DFT results

Formula  Space group  Theory  Remark  E_f [eV per atom]
SnPd2La2  Immm, No. 71  PET-OMat-S (machine-learned potential)  -  -0.90
AuW5  Cmmm, No. 65  r2SCAN meta-GGA  -  0.30
CaNaP  P-62m, No. 189  DFT-LDA  -  -0.86
AuCuRuV  Pmmm, No. 47  GGA-PBEsol  -  0.01
HgZn3STe3  P3m1  HSE06 hybrid DFT  -  -0.54
ordered Si0.125Ge0.875  I-42m, No. 121  BEEF-vdW  -  0.01
In3P2As  C222, No. 21  HSE06 hybrid DFT  -  -0.34
ordered AlAs0.25Sb0.75  Amm2, No. 38  GGA-PBEsol  -  -0.16
Ga2SSe2  I41md, No. 109  r2SCAN meta-GGA  -  -0.71
NiRhCo2La2  C2/m, No. 12  MACE-MPA-0 (machine-learned potential)  -  -0.30
KSePTe  Cc, No. 9  GGA-PBEsol  -  -0.36
TiNb4N5  Amm2, No. 38  SCAN+rVV10  doubtful: it includes the strain energy of another functional's geometry  -1.46
YLaSbO2  I4mm, No. 107  MACE-MPA-0 (machine-learned potential)  -  -2.79
HgAu2SiS3Te  Cm, No. 8  mBEEF  -  -0.23
ZnZr3  Pm-3n, No. 223  DFT-LDA  -  -0.17
CuWTi  I4mm, No. 107  SevenNet-l3i5 (machine-learned potential)  doubtful: it relaxed to a cell whose proportions differ from the given one's by over 8%  0.04
Cu2PdLa  R3m, No. 160  optB88-vdW  -  -0.42
Y2ZnSb4  P-4m2  GGA-PBEsol  -  -0.71
Ca4SeSF4  Cmmm, No. 65  WC  -  -3.38
SnCuCa  P4/nmm, No. 129  r2SCAN meta-GGA  -  -0.47
Ir2CaBaGe6  Amm2, No. 38  optB88-vdW  doubtful: it includes the strain energy of another functional's geometry  -0.46
ordered Mg1.5Zn0.5Ag  P4/mmm, No. 123  r2SCAN meta-GGA  -  -0.16
W2NbC2N  Amm2, No. 38  PET-OMAD-S (machine-learned potential)  -  -0.50
ScSn2TaO6  Amm2  MS1  -  -2.38